First-principles data

Calculations on the neutral vacancy (V(C)) (site 1 of 2) in carbon [C2/m] (simulation box of 36 atoms) with DFT (LDA) (remark: doubtful: the moment doesn't fit the electron count, so bands are partly filled on this k-mesh) yield a net spin moment of the cell of 0.930 μB and a largest spin moment on one atom of 0.091 μB.
Calculations on a neutral Nb vacancy in Nb2CAs MAX phase [P63/mmc] (32-atom cell, from the pure elements) with MACE-MPA-0 (machine-learned potential) yield a defect formation energy of 3.40 eV.
With PW91, we obtain for InCu₃O₂ [R3̄m] a density of states within about 0.4 eV of the Fermi level of 0.107 states/eV per atom.
With DFT-PBEsol, we obtain for a neutral Se-on-S antisite defect (Se(S)) (site 1 of 2) in Cd₅ZnS₂Se₄ [P3m1] (36-atom cell, μi = μi(pure element)) a defect formation energy of 0.13 eV.